Computed values

According to DFT (PBEsol), the neutral tellurium vacancy (site 6 of 6) in a sheet of InScSb2Te6 (20-site supercell) (remark: doubtful) has an E_vac − EF of 4.7 eV.
According to hybrid DFT (HSE06), VTiTe4 (space group #10) has a magnetic moment per atom of 0.3 μ_B/atom.
At the DFT (PBEsol) level, the (110) surface of MoN (space group I4/mmm) (6.0 Å film) shows a DOS near EF (about ±0.2 eV) of 0.277 states/eV per atom.
According to DFT (r2SCAN), a boron dopant on a carbon site in ordered Ta0.5Nb0.5C (space group #166) (substituted fraction x = 1/14) has a unit-cell edge length a of 3.170 Å, a unit-cell parameter c of 15.54 Å, an average distance from the dopant site to its 6 nearest neighbors of 2.248 Å and a change in average atomic volume of 0.573 %.
According to DFT (PBE), the (001) surface of BaPtAs (space group P213) (6.8 Å film) has an E_vac − EF of 3.3 eV.
According to revPBE, the neutral aluminum vacancy in AlLiBr4 (space group #65) (48-atom supercell, elemental reference states) (remark: doubtful: it includes the strain energy of another functional's geometry) has a formation energy E_f of 6.2 eV.
At the DFT (r2SCAN) level, Pt3S2Se4 (space group P3m1) shows a DOS near EF (about ±0.4 eV) of 0.176 states/eV per atom.
According to DFT (PBE), a sheet of WSSe (space group #160) (2-layer-thick film) (remark: doubtful) has an electron affinity of 3.2 eV.
At the PET-OMat-S (machine-learned potential) level, TiP-type HfP shows an average volume per atom of 18 Å^3/atom.
At the DFT (PBEsol) level, ordered Pt2Ge0.5Si0.5(100) surface (space group #12) (d_slab = 6.6 Å) shows a surface formation energy of 1.3 J m-2.
According to HSE06@PBE, SiCO4 (space group Cc) has a calculated Eg of 8.0 eV.
At the PBE+D3(BJ) level, a neutral S vacancy (next to 3 Ta) in TaMoS2Se2 (space group P3m1) (under -1.5% of biaxial strain in the (0001) plane, 24-atom cell) (remark: doubtful) shows a DOS near EF (about ±0.4 eV) of 0.331 states/eV per atom.